* chalcopyrite ZnSiN₂: SOGGA mean atomic volume 10.2 Å3/atom